DFT results

We ran G0W0 from r²SCAN (with r²SCAN's spin-orbit coupling added) on BaV2O6 [C222] and found that its computed minimum direct band gap (G0W0+SOC) is 5.16 eV and its smallest vertical gap minus band gap by single-shot GW including spin-orbit effects is 0.06 eV.

When Ag2Cr2O7 [P-1] is calculated with G0W0 from r²SCAN (with r²SCAN's spin-orbit coupling added), the computed minimum direct band gap (G0W0+SOC) is 2.46 eV and the smallest vertical gap minus band gap by single-shot GW including spin-orbit effects is 0.05 eV.

When LaBi5O9 [Cm] is calculated with G0W0 from r²SCAN (with r²SCAN's spin-orbit coupling added), the computed minimum direct band gap (G0W0+SOC) is 3.12 eV and the smallest vertical gap minus band gap by single-shot GW including spin-orbit effects is 0.30 eV.

We ran G0W0 from r²SCAN (with r²SCAN's spin-orbit coupling added) on strontium indium fluoride (SrInF5) [C2/c] and found that its computed minimum direct band gap (G0W0+SOC) is 8.68 eV and its smallest vertical gap minus band gap by single-shot GW including spin-orbit effects is 0.00 eV.